{"formula": "AlTi5", "sg": "P-6m2, No. 187", "case": "external pressure of 10 GPa", "xc": "OFR2", "electronic density of states near the Fermi level (within about 0.2 eV) [states/eV per atom]": 0.841}
{"formula": "InGa3As2Sb2", "sg": "Amm2", "xc": "MS0", "ΔEf [eV per atom]": -0.19}
{"formula": "MoAu6Al", "sg": "P4/mmm", "xc": "PBEsol", "remark": "not the ground state", "ΔEf [eV per atom]": 0.11}
{"formula": "Cs2Na3H5", "sg": "C2/m, No. 12", "xc": "PBEsol+D3", "remark": "doubtful", "orientationally averaged effective hole mass (harmonic average) [m_e]": 1.535}
{"formula": "LiRu", "sg": "P-6m2, No. 187", "xc": "vdW-DF", "ΔEf [eV per atom]": 0.10}
{"formula": "M'-LuTaO4", "xc": "PBEsol", "Voigt–Reuss–Hill shear modulus [GPa]": 70.99, "polycrystalline Young's modulus (Hill) [GPa]": 183.6, "νH": 0.293, "longitudinal sound velocity vl (polycrystalline) [km s⁻¹]": 4.965, "polycrystalline transverse sound velocity [km s⁻¹]": 2.684}
{"formula": "LiTaSe3", "sg": "R3c, No. 161", "xc": "HSE06", "remark": "doubtful: the cells may differ in a second way, such as a distortion that only some of them made, so their differences needn't come from the stated change", "calculated band gap Eg [eV]": 1.29}
{"formula": "Nb2AgC", "sg": "R-3m, No. 166", "xc": "RPA@r²SCAN", "ΔEf [eV per atom]": -0.27}
{"formula": "Ba3Sc4O9", "sg": "R-3, No. 148", "xc": "MACE-MPA-0 (machine-learned potential)", "lowest Γ-point phonon frequency excluding acoustic modes (imaginary reported as negative) [1/cm]": 51.94}
{"formula": "KScTi2O6", "sg": "Imm2, No. 44", "xc": "r²SCAN", "volume per atom [Å³ per atom]": 11.1}
{"formula": "HfAg2", "sg": "P4/nmm", "case": "at 7.5 GPa", "xc": "r²SCAN", "remark": "without LO-TO splitting", "maximum zone-center phonon frequency (no LO-TO splitting) [1/cm]": 184}
{"formula": "inverse Heusler Mn2RuSn", "sg": "F-43m", "xc": "HSE06", "remark": "without LO-TO splitting", "maximum zone-center phonon frequency (no LO-TO splitting) [1/cm]": 238}
{"formula": "Ag2TlBiCl6", "sg": "R3", "xc": "r²SCAN", "remark": "doubtful", "effective mass of electrons [m_e]": 2.50}
{"formula": "SrCa2MgO4", "sg": "Cmmm, No. 65", "xc": "MACE-MPA-0 (machine-learned potential)", "ΔEf [eV per atom]": -2.86}
{"formula": "NbVAl", "sg": "Imma, No. 74", "xc": "r²SCAN", "electronic density of states near the Fermi level (within about 0.2 eV) [states/eV per atom]": 0.835, "free-carrier plasma energy averaged over all directions [eV]": 3.826, "direction-averaged ρλ [10⁻¹⁶ Ω m²]": 11.71}
{"formula": "IrCu2Ga", "sg": "P4/mmm, No. 123", "xc": "MACE-MPA-0 (machine-learned potential)", "volume per atom [Å³ per atom]": 13.2}